Task: estimate the r2SCAN+rVV10 result for the etch step (*O)2(*S)SiF + H(g) → (*O)2SiHF + *S• (H• breaking the Si-S back bond, from the Si side; S in place of one of the site's O neighbours) on SiO2(101) surface in the α-cristobalite phase with a silanol number of 4.9 OH/nm² (single silanols) (cell area 1.63 nm²).
Answer: outward dipole moment of the cell with the products adsorbed, relative to the unreacted surface 0.06 e Å

Task: estimate the HSE06 result for H interstitial defect in the vicinity of the orthorhombic Hf0.5Zr0.5O2(100)/a-SiO2 interface (at a depth of 2.3 Å inside orthorhombic Hf0.5Zr0.5O2 measured from interface 1, with 1 O bond(s) in the +1 charge state and 1 Si bond(s) in the -1 charge state) (remark: one site in one model; its depth differs with its charge).
Answer: total spin magnetisation in charge state +1 0.00 μ_B, length of the shortest bond formed by the H atom, with O, charge state +1 0.972 angstrom and IAO charge of the H atom, charge state +1 0.39 e

Task: estimate the ωB97M-V/SMD//B3LYP-D4 result for the first transition state in the aqueous oxidation of the Si-Si bond of SiHF2-SiH3 (a cluster model of silicon) by peracetic acid with HF (3 further explicit waters, etchant at 1 mol/L, its parts already together, multistep oxidation; at this point: Si-O forms and 3 H transfers).
Answer: Si-Si Wiberg bond order (bond to the leaving group) 0.94, intrinsic atomic orbital (IAO) charge on the Si center 1.29 e, IAO atomic charge on the departing Si atom 0.33 e and Wiberg bond index (WBI) for the incipient Si–O bond 0.27

Q: What does HISS give for an O vacancy near the interface of amorphous HfO2 on amorphous Al2O3 (5.5 Å into the amorphous HfO2 from interface 1) (remark: one site in one model; a metastable level in HSE06; a lower structure may be missing; the same calculation in HSE06 missed its lab check)?
A: The +2/+1 trap level above the valence band edge of amorphous HfO2 is 5.26 eV.

Q: What does PBE0-D3(BJ)/SMD//B3LYP-D4 give for the aqueous cleavage of the Si-N bond of SiF3-NHSiF3 (a cluster model of silicon nitride) by H3PO4 (3 further explicit waters, etchant at 1 mol/L, associative path) (remark: this method missed its lab check)?
A: The ΔG(separated reactants → reactant complex) at 25 °C is 27.4 kJ/mol, the free energy of activation from the separated reactants to the first transition state at 25 °C (Si–O bond formation with 2 hydrogen transfers) is 31.4 kJ/mol, the G_rel of the 1st intermediate (adduct, T = 25 °C, referenced to separated reactants) is -17.5 kJ/mol, the Gibbs free energy of TS2 (Si–O bond formation) relative to the separated reactants at 25 °C is 22.5 kJ/mol, the relative free energy at 25 °C of the adduct formed as the second intermediate, with the sum of the isolated reactants set to zero is 14.7 kJ/mol and the Gibbs free energy change at 25 °C from the isolated reactants to the third transition state (transfer of hydrogen) is 27.7 kJ/mol.

Q: What does DD-PBE0 on HSE06 geometries give for Ti at the In position neighboring an O interstitial in cubic In2O3 (charge +2, spin 1/2, on the In site with 6 O at a mean 2.19 Å, about C1 symmetry, nucleus: Ti with 7 O at 1.91 to 2.13 Å, part of the defect, 2.13 Å from the atom with the most spin)?
A: The net unpaired spin inside the atomic Voronoi polyhedron is -0.017 electrons.

Q: What does PBEsol give for the band of the Zr-O stretch of OH bonded to Zr (one mode per cell) at the reacting site after the step O-HfCl3* + H2O → O-HfCl2(OH)* + HCl (earlier: HfCl4 binds at O-H and loses Cl as HCl) on hydroxylated monoclinic ZrO2(-111), with 4.5 bridging OH per nm² (1.3 nm² cell) (remark: such values missed their lab check in r2SCAN+rVV10; the product may have lower forms; less sure, as it couples to atoms that were held)?
A: The harmonic vibrational frequency is 518 1/cm.

Task: estimate the r2SCAN molecular dynamics result for one impact of a neutral 25 eV Ar atom on O/Ru(0001) with 15.9 O per nm² added to the bare surface (straight down the normal, aimed 0.79 Å off the O atom sitting 1.2 Å above the top and 0.77 Å off the Ru atom at the top, slab at 0 K, depth measured downward from the host's highest atom, negative above) (remark: one trajectory, not a mean).
Answer: E_kin of the slab at 56.9 fs 8.06 eV, E_kin of the slab at 71.9 fs 5.66 eV, E_kin of the slab at 86.9 fs 9.26 eV, E_kin of the slab at 101.7 fs 5.85 eV, E_kin of the slab at 142.2 fs 8.42 eV and E_kin of the slab at 469.6 fs 6.69 eV

Task: estimate the PBEsol ΔSCF on r2SCAN+rVV10 geometries result for an F atom (bonded to Hf; accepting an H bond from N; one of 4 alike) of intact adsorbed HfF4 on NH/TiN(111) (1 ML, bulk-continuation N sites) (surface coverage 1.08 nm⁻²) (remark: its lab check passed, but had no case like this; an idealized termination).
Answer: F 1s binding energy (referenced to the Fermi level, calibrated to one measured line) 683.72 eV

Task: estimate the rev-vdW-DF2 result for IrCl(CO)3* dissociation to IrCl(CO)2* + CO* on CO-precovered Ir(111) (5.8 CO nm⁻²) (supercell area of 1.03 nm²) (remark: this method missed its lab check on clean surfaces' barriers; the layer rearranges into a higher form than its reference, and a lower one may exist).
Answer: intrinsic activation energy of the surface step, from the adsorbed reactant 0.28 eV, apparent activation energy relative to the gas-phase reactant -2.19 eV and transition-state energy relative to that on the clean surface, both referenced to the gas phase 1.12 eV

Task: estimate the rev-vdW-DF2 result for an ordered monolayer of the aminosilane C12H29NSi (O-H* + R-SiMe2(NMe2) → O-SiMe2R* + HNMe2, R = octyl) on 4H-SiC(0001) with one OH on every top-layer Si atom (packing density 2.44 molecules/nm², 1 per supercell) (remark: this kind of calculation missed its lab check; on the hexagonally stacked one of this polytype's two terraces; such changes were mostly too negative; the uncoated slab has two close forms, which differ in work function).
Answer: Φ_coated − Φ_uncoated (step in E_vac at zero band bending) -0.19 eV

Q: What does LAK on r2SCAN geometries give for a metal with a share of the trapped electrons at interstitial H (charge -1; with two electrons trapped on metals) in amorphous InGaZnO4 quenched at 3 K/ps (remark: such values missed their lab check, which had only other elements; a learned potential made the glass; most sites may ionize in a larger cell; some sites aren't minima in HSE06; most sites include a lasting rearrangement of the glass; most sites are probably less stable than at charge +1)?
A: The site-averaged magnitude of C_Q for ¹¹⁵In (33 sites with In in that position) is 304 MHz, the smallest absolute ¹¹⁵In quadrupole coupling constant C_Q among 33 sites where the atom is In is 103 MHz, the max abs(C_Q) for ¹¹⁵In over 33 sites where that atom is In is 505 MHz, the standard deviation (1σ) of the magnitude of the ¹¹⁵In quadrupolar coupling constant C_Q over 33 In sites is 95 MHz, the ¹¹⁵In NMR quadrupolar coupling magnitude abs(C_Q), averaged over the 8 sites with 3 In–O bonds each is 309 MHz and the ¹¹⁵In NMR quadrupolar coupling magnitude abs(C_Q), averaged over the 18 sites with 4 In–O bonds each is 333 MHz.

Task: estimate the PBEsol result for randomly located nickel vacancy defects (V_Ni) in Ni3Al [Pm-3m] (12.0 per 100 lattice sites, i.e. 16% of the Ni sublattice, ferromagnetic initialization) (remark: a cell changed shape, which a film might not allow).
Answer: root mean square deviation (RMSD) of atomic positions from the lattice sites 0.14 angstrom and largest principal strain against the equal-volume perfect lattice in any cell, good to 2 points 3.9 %

Q: What does harmonic transition-state theory on RPBE//rev-vdW-DF2 give for the reaction Cu(P(CH3)3)(Cp)* → Cu(cyclo[CCHCHCHCH])(P(CH3)3)* + H* on Al-terminated θ-CuAl2(001) precovered with 2.7 CH3CH(CH2)CH3 per nm² (supercell area of 1.83 nm²) (remark: the barrier may be far too high, as the path may not begin at the reactant's lowest pose; the surface itself rearranges; the search may have missed a lower arrangement of the layer; may be too fast, as any rise to the separated fragments isn't counted)?
A: The base-10 logarithm of the reaction probability per incident gas molecule at 300 °C, if not blocked by the layer is -17.0.

Task: estimate the r²SCAN result for wurtzite CdSe (P63mc) with Al on 1.39% of the Cd sites (2.4×10²⁰ cm⁻³) (periodic array of neutral dopants, at the undoped r2SCAN+rVV10 lattice, no spin-orbit coupling) (remark: not checked against measurements).
Answer: free-electron count per dopant 1

Task: estimate the harmonic transition-state theory on RPBE//rev-vdW-DF2 result for the RuAl(100) surface reaction RuCl2(CO)3* → RuCl(CO)3* + Cl* (Al-terminated slab, 14.9 at./nm² of preadsorbed Al) (supercell area of 1.07 nm²) (remark: it may split as it lands; the layer is metastable; a lower path, on which other bonds change too, may exist; may be too fast, as any rise to the separated fragments isn't counted).
Answer: log₁₀ of the forward rate constant kf (s⁻¹) at 200 °C 6.1, log₁₀ of the forward rate constant kf (s⁻¹) at 300 °C 7.3 and log₁₀ of the forward rate constant kf (s⁻¹) at 400 °C 8.1

Q: What does r2SCAN+rVV10 give for Ge(111), H-capped at every top Ge atom, with Cl in place of 4.8 H per nm² (1.25 nm² supercell)?
A: The q_Cl from Bader charge analysis, averaged over added Cl with 1 Ge in the first coordination shell is -0.54 e and the average Cl–Ge bond length of added Cl bonded to 1 Ge is 2.169 angstrom.

Q: What does r2SCAN with HSE06 band edges + a polaron self-interaction correction give for Pd at the Nb position in ferroelectric LiNbO3 [R3c] (optimal growth conditions for doping, Pd at -0.08 eV and Nb at -7.72 eV on a chemical-potential scale where the pure elements are 0) (remark: not checked against measurements)?
A: The formation energy at the VBM for charge state 0 is 2.98 eV.

Q: What does LAK on r2SCAN geometries give for a Ga atom (neighbours O at 1.82, 1.95, 2.05 and 2.18 Å; H at 1.54 Å; nearest metal Ga at 2.74 Å; 1.54 Å from the defect) at an O vacancy holding one H (charge -1; as H on metal; the missing O was bonded to 1 In and 2 Ga; nearest metals Ga at 1.5 Å, In at 1.6 Å, Ga at 2.3 Å, Ga at 3.3 Å and In at 3.4 Å) in amorphous indium-gallium oxide (1:2 In:Ga) (remark: such values missed their lab check; a learned potential made the glass; metals trap two of the electrons, and in HSE06 such forms are almost never as stable as charge +1)?
A: The nuclear quadrupole coupling constant C_Q of ⁷¹Ga is -33.8 MHz and the asymmetry parameter of the nuclear quadrupole interaction is 0.42.

Q: What does r2SCAN+rVV10 give for the band of the bend of SiH bonded to three Si (2 modes per cell) at the reacting site before the step Si-H* + SiPh(OMe)3 → Si-SiPh(OMe)2* + MeOH on H-passivated Si(100)-2×1 surface made up of H–Si–Si–H dimers (1.2 nm² surface cell)?
A: The mean harmonic wavenumber weighted by IR intensity is 619 1/cm and the ν̃_harm with H replaced by ²H is 458 1/cm.

Q: What does binary-encounter-Bethe (BEB) theory on G0W0 levels//ωB97X-D3(BJ) give for gaseous BMe2(AsH3) (name: (arsine)dimethylboron) (remark: not checked against measurements)?
A: The ⟨σ_ion v⟩ for Maxwellian electrons at kT_e = 2 eV is 1.5e-15 m³/s, the ⟨σ_ion v⟩ for Maxwellian electrons at kT_e = 3 eV is 6.7e-15 m³/s, the ⟨σ_ion v⟩ for Maxwellian electrons at kT_e = 5 eV is 3e-14 m³/s and the ⟨σ_ion v⟩ for Maxwellian electrons at kT_e = 10 eV is 1.3e-13 m³/s.

Q: What does r²SCAN give for a Zn atom (bonded to 4 O; 3.97 Å from the defect) at an O vacancy with one H 3.9 Å away (charge -1; as H on metal; the missing O was bonded to 4 Zn; the metals nearest to the vacant site are Zn at 1.6 Å, Zn at 1.8 Å, Zn at 1.9 Å, Zn at 2.1 Å and Zn at 2.9 Å) in amorphous Ga-Zn oxide (Ga:Zn = 1:2) (remark: such values missed their lab check; a learned potential made the glass; it may ionize in a larger cell; metals trap two of the electrons, and in HSE06 such forms are almost never as stable as charge +1)?
A: The C_Q(⁶⁷Zn) is 22.3 MHz and the asymmetry parameter of the nuclear quadrupole interaction is 0.32.

Task: estimate the G0W0@r2SCAN + r2SCAN+rVV10 relaxation energies result for Ir at the Al position in ordered Ga0.5Al0.5Sb [P-4m2] (ordered phase of the alloy) (remark: spin-orbit coupling matters here, and is left out; less sure for a partly filled d or f shell; a lower state may be missing; not converged with the cell's size; not checked against measurements).
Answer: (+/0) CTL above the VBM 0.48 eV and acceptor ionization energy (0/-) 0.83 eV

Task: estimate the r2SCAN+rVV10 on rescaled rev-vdW-DF2 geometries result for subsurface N interstitial in Si-terminated C49-TiSi2(021) (axes a < c < b, 1.2 N atoms/nm², most stable site 2.37 to 4.73 Å deep) (remark: the same calculation in rev-vdW-DF2 missed its lab check on pure metals; the real surface would probably be partly covered by its own adatoms).
Answer: N absorption energy E_abs referenced to gas-phase NH3 − 3/2 H2 (negative values are exothermic) 1.83 eV and relative energy (on-surface nitrogen taken as zero) 2.21 eV

Task: estimate the HSE06 result for a Si atom (bonded to 4 O at 1.58 to 1.79 Å; 2.3 Å from the defect's centre; 6.2 Å into the amorphous SiO2 from the other interface) at an O vacancy (charge +2; 6.2 Å into the amorphous SiO2 from the interface) in a stack of m-phase HfO2(001) on an amorphous SiO2 layer (remark: one small model of the interface; includes a wider rearrangement of the stack; not converged with the cell's size).
Answer: ground-state intrinsic atomic orbital (IAO) charge on the silicon atom 1.84 e

Task: estimate the r2SCAN-D4//ωB97X-D3(BJ) result for the vapor-phase ligand metathesis of GaH2(CH3) with SiH4 giving GaH3 and SiH3CH3 (remark: not checked against measurements).
Answer: enthalpy of reaction at 298 K -7.9 kJ/mol

Q: What does r2SCAN on r2SCAN+rVV10 geometries give for a free-standing (101) film of 6 cation layers cut from tetragonal (P42/nmc) Hf0.5Zr0.5O2 (indexed on a 3.6 × 3.6 × 5.2 Å cell, Hf and Zr in alternate planes, with 2 H2O taken up on each face, doped with 2 Y for Hf and 1 O vacancy per 45 Å² cell, dopants in the middle layers) (remark: not checked against measurements)?
A: The dopant solution energy (bixbyite Y2O3 consumed, monoclinic HfO2 formed) is -0.265 eV per Y.

Task: estimate the BEEF-vdW on rev-vdW-DF2 geometries result for an ordered monolayer of the carboxylic acid C8H8O2 (R-COOH → RCOO* + ½ H2, R = benzyl) on bare (111)-oriented silver surface (packing density 3.97 molecules/nm², 2 per supercell) (remark: this kind of calculation missed its lab check; such changes were mostly too negative).
Answer: Φ_coated − Φ_uncoated 0.10 eV

Q: What does r²SCAN give for Be at the In position neighboring a vacancy on the P sublattice in ZB InP (charge +2, atom: In with 3 P at 2.49 to 2.50 Å, 3.1 Å from the defect)?
A: The ground-state partial charge on indium from Bader analysis is 0.76 e and the In Bader charge variation ΔQ with respect to the perfect lattice is -0.06 e.

Task: estimate the r2SCAN on HSE06 geometries result for Al at the Y position neighboring a H interstitial defect in cubic Y2O3 [Ia-3] (charge 0, spin 1/2, on the Y site with 6 O at a mean 2.28 Å, about C1 symmetry, nucleus: Y with 6 O at 2.20 to 2.46 Å, 3.97 Å from the atom with the most spin) (remark: this charge is never the stable one).
Answer: net unpaired spin inside the atomic Voronoi polyhedron 0.011 electrons

Task: estimate the LAK on r2SCAN geometries result for an In atom (bonded to 5 O; 3.93 Å from the defect) at interstitial H (charge +1; as a hydroxyl; nearest metals Ga at 2.5 Å, Ga at 2.5 Å, Zn at 2.9 Å, In at 3.0 Å and In at 3.9 Å) in amorphous In-Ga-Zn oxide (In:Ga:Zn = 1:2:1) (remark: such values missed their lab check, which had only other elements; a learned potential made the glass; the sign means little, as η is near 1).
Answer: ¹¹⁵In quadrupole coupling C_Q (eQV_zz/h) -146 MHz

Q: What does HSE06 give for B at the Al position neighboring Y at the Al position in wurtzite AlN [P6_3mc] (charge +1, spin 1/2, about Cs symmetry, nucleus: N with 1 B at 1.46 Å, 2 Al at 1.91 to 1.92 Å and 1 Y at 2.22 Å, 3.31 Å from the atom with the most spin)?
A: The atomic p spin population ρp (PAW sphere) is 0.014 electrons.